Computed values

amorphous InGaZnO4, O atom (neighbours Zn at 1.87 Å (which has 4 O), Zn at 2.01 Å (4 O), Zn at 2.07 Å (6 O), In at 2.14 Å (6 O); 2.59 Å from the defect) at interstitial H (charge 0; as H on metal; nearest metals Zn at 1.9 Å, In at 2.7 Å, Ga at 2.9 Å, Ga at 3.2 Å and In at 3.2 Å)
functional: HSE06 on r²SCAN geometries
remark: a learned potential made the glass; the structure isn't a minimum in HSE06; this form is never the stable one in HSE06
net s spin on the atom (in its PAW sphere): 0.002 electrons
net p spin on the atom (in its PAW sphere): 0.040 electrons

amorphous Ga-Zn mixed oxide with a molar Ga-to-Zn ratio of 1:5, Zn atom (neighbours O at 1.93, 2.01, 2.14 and 2.18 Å; nearest metal Zn at 2.96 Å; 2.03 Å from the defect) at an O vacancy (charge +1; the missing O was bonded to 4 Zn; nearest metals Zn at 2.0 Å, Zn at 2.0 Å, Zn at 2.1 Å, Zn at 2.2 Å and Zn at 2.8 Å)
functional: r2SCAN
remark: a learned potential made the glass; it may ionize in a larger cell; this form is never the stable one in HSE06
net s spin on the atom (in its PAW sphere): 0.004 electrons
net p spin on the atom (in its PAW sphere): 0.003 electrons
net d spin on the atom (in its PAW sphere): 0.008 electrons

amorphous Ga-Zn oxide (Ga:Zn = 1:2), Ga atom (neighbours O at 1.81, 1.84, 1.89 and 1.95 Å; nearest metal Zn at 2.79 Å; 4.02 Å from the defect) at an O vacancy holding one H (charge 0; as H on metal; the missing O was bonded to 1 Ga and 2 Zn; nearest metals Ga at 1.8 Å, Zn at 1.9 Å, Zn at 2.1 Å, Zn at 3.0 Å and Ga at 3.4 Å)
functional: HSE06 on r²SCAN geometries
remark: a learned potential made the glass; this form is never the stable one in HSE06
net s spin on the atom (in its PAW sphere): -0.001 electrons
net p spin on the atom (in its PAW sphere): -0.002 electrons
net d spin on the atom (in its PAW sphere): 0.001 electrons

non-crystalline In–Ga–Zn oxide with [In]:[Ga]:[Zn] = 1:2:1, In atom (neighbours O at 2.07, 2.07, 2.13, 2.22, 2.40 and 2.47 Å; nearest metal Ga at 3.11 Å; 4.64 Å from the defect) at an O vacancy (charge +1; the missing O was bonded to 1 In and 2 Ga; nearest metals Ga at 1.6 Å, Ga at 2.8 Å, In at 2.8 Å, In at 2.9 Å and Zn at 3.2 Å)
functional: HSE06 on r²SCAN geometries
remark: a learned potential made the glass; this form is never the stable one in HSE06
net s spin on the atom (in its PAW sphere): 0.005 electrons
net p spin on the atom (in its PAW sphere): 0.001 electrons
net d spin on the atom (in its PAW sphere): 0.000 electrons

amorphous In-Ga-Zn oxide (In:Ga:Zn = 2:1:2), Zn atom (neighbours O at 1.91, 1.95, 2.03 and 2.03 Å; H at 1.78 Å; nearest metal In at 2.91 Å; 1.78 Å from the defect) at an O vacancy holding two H (charge +1; as two H on metals; the missing O was bonded to 3 In and 1 Zn; nearest metals In at 2.0 Å, Zn at 2.1 Å, In at 2.3 Å, In at 2.5 Å and Zn at 3.6 Å)
functional: HSE06 on r²SCAN geometries
remark: a learned potential made the glass; the structure isn't a minimum in HSE06; this form is never the stable one in HSE06
net s spin on the atom (in its PAW sphere): -0.012 electrons
net p spin on the atom (in its PAW sphere): -0.003 electrons
net d spin on the atom (in its PAW sphere): 0.067 electrons

non-crystalline In–Ga–Zn oxide with [In]:[Ga]:[Zn] = 5:1:6, O atom (neighbours Zn at 2.02 Å (which has 4 O), Zn at 2.03 Å (4 O), In at 2.21 Å (6 O), In at 2.31 Å (5 O); 3.19 Å from the defect) at an O vacancy (charge +1; the missing O was bonded to 2 In and 2 Zn; nearest metals In at 2.0 Å, Zn at 2.0 Å, In at 2.5 Å, Zn at 2.7 Å and Zn at 3.1 Å)
functional: HSE06 on r²SCAN geometries
remark: a learned potential made the glass; it may ionize in a larger cell; this form is never the stable one in HSE06
net s spin on the atom (in its PAW sphere): 0.007 electrons
net p spin on the atom (in its PAW sphere): 0.029 electrons

non-crystalline In–Ga–Zn oxide with [In]:[Ga]:[Zn] = 1:1:2, Ga atom (neighbours O at 1.81, 1.85 and 1.85 Å; nearest metal Ga at 3.06 Å; 1.88 Å from the defect) with the most spin in its sphere at an O vacancy (charge +1; the missing O was bonded to 2 Ga and 1 Zn; nearest metals Ga at 1.9 Å, Zn at 2.6 Å, Ga at 2.9 Å, Zn at 3.1 Å and Zn at 3.2 Å)
functional: HSE06 on r²SCAN geometries
remark: a learned potential made the glass; this form is never the stable one in HSE06
net s spin on the atom (in its PAW sphere): 0.109 electrons
net p spin on the atom (in its PAW sphere): 0.114 electrons
net d spin on the atom (in its PAW sphere): 0.008 electrons

amorphous Ga-Zn mixed oxide with a molar Ga-to-Zn ratio of 2:1, Ga atom (neighbours O at 1.82, 1.83, 1.84 and 1.90 Å; nearest metal Ga at 3.05 Å; 4.78 Å from the defect) at an O vacancy holding one H (charge 0; as H on metal; the missing O was bonded to 3 Ga; nearest metals Ga at 1.6 Å, Ga at 1.9 Å, Ga at 2.1 Å, Ga at 3.6 Å and Ga at 3.6 Å)
functional: r2SCAN
remark: a learned potential made the glass; this form is never the stable one in HSE06
net s spin on the atom (in its PAW sphere): 0.004 electrons
net p spin on the atom (in its PAW sphere): 0.002 electrons
net d spin on the atom (in its PAW sphere): 0.001 electrons

non-crystalline In–Ga–Zn oxide with [In]:[Ga]:[Zn] = 1:3:6, Ga atom (neighbours O at 1.81, 1.81 and 1.89 Å; nearest metal Zn at 2.68 Å; 1.83 Å from the defect) with the most spin in its sphere at an O vacancy (charge +1; the missing O was bonded to 2 Ga and 2 Zn; nearest metals Ga at 1.8 Å, Zn at 2.2 Å, Zn at 2.4 Å, Ga at 3.0 Å and Zn at 3.1 Å)
functional: HSE06 on r²SCAN geometries
remark: a learned potential made the glass; it may ionize in a larger cell; this form is never the stable one in HSE06
net s spin on the atom (in its PAW sphere): 0.096 electrons
net p spin on the atom (in its PAW sphere): 0.105 electrons
net d spin on the atom (in its PAW sphere): 0.011 electrons

amorphous-phase Ga₂O₃, O atom (neighbours Ga at 1.89 Å (which has 4 O), Ga at 1.89 Å (4 O), Ga at 1.90 Å (3 O); 2.52 Å from the defect) at an O vacancy holding one H (charge 0; as H on metal; the missing O was bonded to 3 Ga; nearest metals Ga at 1.7 Å, Ga at 1.9 Å, Ga at 2.5 Å, Ga at 3.3 Å and Ga at 3.3 Å)
functional: r2SCAN
remark: a learned potential made the glass; this form is never the stable one in HSE06
net s spin on the atom (in its PAW sphere): 0.007 electrons
net p spin on the atom (in its PAW sphere): 0.044 electrons

non-crystalline In–Ga–Zn oxide with [In]:[Ga]:[Zn] = 1:4:1, O atom (neighbours Ga at 1.82 Å (which has 4 O), Ga at 1.85 Å (3 O), Zn at 1.89 Å (4 O); 2.93 Å from the defect) at an O vacancy (charge +1; the missing O was bonded to 1 In and 2 Ga; nearest metals Ga at 1.7 Å, Ga at 2.2 Å, In at 2.5 Å, Ga at 3.1 Å and Ga at 3.4 Å)
functional: r2SCAN
remark: a learned potential made the glass; this form is never the stable one in HSE06
net s spin on the atom (in its PAW sphere): 0.006 electrons
net p spin on the atom (in its PAW sphere): 0.061 electrons

amorphous Ga-Zn mixed oxide with a molar Ga-to-Zn ratio of 1:1, O atom (neighbours Ga at 1.78 Å (which has 3 O), Ga at 1.82 Å (4 O); 2.78 Å from the defect) at an O vacancy holding two H (charge +1; as H2; the missing O was bonded to 2 Ga and 2 Zn; nearest metals Ga at 1.9 Å, Zn at 2.4 Å, Zn at 3.0 Å, Zn at 3.0 Å and Ga at 3.1 Å)
functional: HSE06 on r²SCAN geometries
remark: a learned potential made the glass; this form is never the stable one in HSE06
net s spin on the atom (in its PAW sphere): 0.006 electrons
net p spin on the atom (in its PAW sphere): 0.046 electrons

amorphous In-Ga mixed oxide with a molar In-to-Ga ratio of 1:5, In atom (neighbours O at 2.08, 2.09, 2.14, 2.19 and 2.43 Å; nearest metal Ga at 3.33 Å; 3.09 Å from the defect) at interstitial H (charge 0; as H on metal; nearest metals Ga at 2.1 Å, Ga at 2.2 Å, Ga at 2.9 Å, Ga at 2.9 Å and In at 3.1 Å)
functional: r2SCAN
remark: a learned potential made the glass; the structure isn't a minimum in HSE06; this form is never the stable one in HSE06
net s spin on the atom (in its PAW sphere): -0.002 electrons
net p spin on the atom (in its PAW sphere): -0.002 electrons
net d spin on the atom (in its PAW sphere): 0.000 electrons

amorphous Ga-Zn mixed oxide with a molar Ga-to-Zn ratio of 5:1, Ga atom (neighbours O at 1.86, 1.91, 1.93, 1.99 and 2.18 Å; nearest metal Ga at 3.01 Å; 4.44 Å from the defect) at an O vacancy (charge +1; the missing O was bonded to 3 Ga; nearest metals Ga at 1.7 Å, Ga at 1.9 Å, Ga at 2.1 Å, Ga at 2.8 Å and Zn at 3.1 Å)
functional: LAK on r²SCAN geometries
remark: a learned potential made the glass; this form is never the stable one in HSE06
net s spin on the atom (in its PAW sphere): 0.004 electrons
net p spin on the atom (in its PAW sphere): 0.003 electrons
net d spin on the atom (in its PAW sphere): 0.001 electrons

amorphous In-Zn mixed oxide with a molar In-to-Zn ratio of 1:1, In atom (neighbours O at 2.04, 2.05, 2.06 and 2.20 Å; nearest metal In at 3.05 Å; 2.26 Å from the defect) at an O vacancy (charge +1; the missing O was bonded to 4 In; nearest metals In at 2.1 Å, In at 2.3 Å, In at 2.4 Å, In at 2.4 Å and Zn at 3.3 Å)
functional: LAK on r²SCAN geometries
remark: a learned potential made the glass; it may ionize in a larger cell; this form is never the stable one in HSE06
net s spin on the atom (in its PAW sphere): 0.018 electrons
net p spin on the atom (in its PAW sphere): 0.015 electrons
net d spin on the atom (in its PAW sphere): 0.007 electrons

amorphous In-Zn oxide (In:Zn = 1:3), In atom (neighbours O at 2.14, 2.17, 2.17, 2.21 and 2.26 Å; nearest metal Zn at 3.14 Å; 2.0 Å from the defect) with the most spin in its sphere at an O vacancy (charge +1; the missing O was bonded to 2 In and 2 Zn; nearest metals In at 2.0 Å, Zn at 2.4 Å, In at 2.5 Å, Zn at 2.7 Å and Zn at 2.8 Å)
functional: LAK on r²SCAN geometries
remark: a learned potential made the glass; it may ionize in a larger cell; this form is never the stable one in HSE06
net s spin on the atom (in its PAW sphere): 0.069 electrons
net p spin on the atom (in its PAW sphere): 0.054 electrons
net d spin on the atom (in its PAW sphere): 0.007 electrons

amorphous In-Zn mixed oxide with a molar In-to-Zn ratio of 1:5, In atom (neighbours O at 2.06, 2.13, 2.18, 2.18 and 2.19 Å; nearest metal Zn at 2.94 Å; 4.95 Å from the defect) at an O vacancy (charge +1; the missing O was bonded to 1 In and 3 Zn; nearest metals Zn at 1.3 Å, Zn at 1.7 Å, Zn at 2.3 Å, In at 2.6 Å and Zn at 3.3 Å)
functional: HSE06 on r²SCAN geometries
remark: a learned potential made the glass; it may ionize in a larger cell; this form is never the stable one in HSE06
net s spin on the atom (in its PAW sphere): 0.003 electrons
net p spin on the atom (in its PAW sphere): 0.002 electrons
net d spin on the atom (in its PAW sphere): 0.001 electrons

non-crystalline In–Ga–Zn oxide with [In]:[Ga]:[Zn] = 2:1:1, In atom (neighbours O at 2.10, 2.13, 2.17, 2.17 and 2.19 Å; nearest metal In at 3.16 Å; 2.13 Å from the defect) at an O vacancy (charge +1; the missing O was bonded to 3 In; nearest metals In at 1.8 Å, In at 2.1 Å, In at 2.3 Å, In at 3.1 Å and Ga at 3.3 Å)
functional: HSE06 on r²SCAN geometries
remark: a learned potential made the glass; it may ionize in a larger cell; this form is never the stable one in HSE06
net s spin on the atom (in its PAW sphere): 0.026 electrons
net p spin on the atom (in its PAW sphere): 0.018 electrons
net d spin on the atom (in its PAW sphere): 0.008 electrons

amorphous In-Ga-Zn oxide (In:Ga:Zn = 3:1:1), In atom (neighbours O at 2.11, 2.11, 2.18, 2.21 and 2.31 Å; nearest metal Zn at 3.07 Å; 1.97 Å from the defect) with the most spin in its sphere at an O vacancy (charge +1; the missing O was bonded to 3 In; nearest metals In at 2.0 Å, In at 2.1 Å, In at 2.3 Å, In at 3.3 Å and Ga at 3.6 Å)
functional: LAK on r²SCAN geometries
remark: a learned potential made the glass; it may ionize in a larger cell; this form is never the stable one in HSE06
net s spin on the atom (in its PAW sphere): 0.043 electrons
net p spin on the atom (in its PAW sphere): 0.033 electrons
net d spin on the atom (in its PAW sphere): 0.010 electrons

non-crystalline In–Ga–Zn oxide with [In]:[Ga]:[Zn] = 1:3:2, Ga atom (neighbours O at 1.83, 1.84, 1.85 and 1.87 Å; nearest metal Ga at 3.04 Å; 4.5 Å from the defect) at an O vacancy (charge +1; the missing O was bonded to 2 In and 1 Ga; nearest metals In at 1.6 Å, In at 2.3 Å, Ga at 2.8 Å, Zn at 3.3 Å and Ga at 3.4 Å)
functional: LAK on r²SCAN geometries
remark: a learned potential made the glass; this form is never the stable one in HSE06
net s spin on the atom (in its PAW sphere): 0.003 electrons
net p spin on the atom (in its PAW sphere): 0.003 electrons
net d spin on the atom (in its PAW sphere): 0.001 electrons